DFT results

r2SCAN+rVV10 run on magnesium stannide (111) [Fm3̄m]/barium stannate (110) [Pm3̄m] finished: interface separation energy = 1.44 J m⁻², minimum atom–atom distance between film and substrate = 1.88 Å, interfacial dipole shift = -1.57 eV
r2SCAN+rVV10 run on osmium(101̄0) [P6₃/mmc]/titanium nitride (100) [Fm3̄m] finished: interface separation energy = 3.13 J m⁻², minimum atom–atom distance between film and substrate = 2.14 Å, work function of Os minus that of TiN = 2.33 eV
a dielectric-dependent hybrid + SOC run on Y₀.₅Bi₀.₅ScO₃/lead metastannate interface on a (001) PbSnO₃ substrate finished: valence band step from PbSnO₃ to Y₀.₅Bi₀.₅ScO₃ = 0.0616 eV, calculated E_g(Y₀.₅Bi₀.₅ScO₃) = 4.11 eV, calculated E_g(PbSnO₃) = 3.00 eV
r2SCAN+rVV10 with HSE06 band edges run on Cu₂MgSiS₄(010) [Pmn2₁]/GST(0001) [P3̄m1] finished: valence band step from Ge₂Sb₂Te₅ to Cu₂MgSiS₄ = -1.29 eV, conduction band step from Ge₂Sb₂Te₅ to Cu₂MgSiS₄ = 1.49 eV
r2SCAN+rVV10 with HSE06 band edges run on silicon(100) [Fd3̄m]/zinc diphosphide (001) [P4₃2₁2] finished: valence band step from ZnP₂ to Si = 0.947 eV, conduction band step from ZnP₂ to Si = -0.0618 eV
r2SCAN+rVV10 run on platinum(110) [Fm3̄m]/VFeSb(110) [F4̄3m] (remark: this method failed a lab check: work of separation) finished: interface separation energy = 4.15 J m⁻²
r2SCAN+rVV10 run on platinum manganese (001) [P4/mmm]/copper zinc germanium selenide (001) [I4̄2m] finished: minimum atom–atom distance between film and substrate = 2.55 Å, interfacial dipole shift = -0.247 eV
r2SCAN+rVV10 run on P41212 Ti5Si4(100) on C2/c Y2SiO5(10-1) finished: minimum atom–atom distance between film and substrate = 1.98 Å, interfacial dipole shift = 1.20 eV
r2SCAN+rVV10 with HSE06 band edges run on P21/m MoTe2(001) on Cmc21 Si2N2O(110) (remark: this method failed a lab check: a barrier's change between two metals on one substrate) finished: barrier height Φ_Bn = 4.35 eV, barrier height Φ_Bp = 2.30 eV
r2SCAN+rVV10 run on P4/mmm CoPt(001) on F-43m AlAs(100) finished: minimum atom–atom distance between film and substrate = 2.44 Å, interfacial dipole shift = -0.526 eV
r2SCAN+rVV10 run on LaPt₂(100) [Fd3̄m]/dicalcium stannide (001) [Pnma] finished: minimum atom–atom distance between film and substrate = 2.67 Å, interfacial dipole shift = 1.07 eV
r2SCAN+rVV10 with HSE06 band edges run on potassium iodide (100) [Fm3̄m]/zinc oxide (101̄0) [P6₃mc] finished: valence band step from ZnO to KI = -0.245 eV, conduction band step from ZnO to KI = 1.94 eV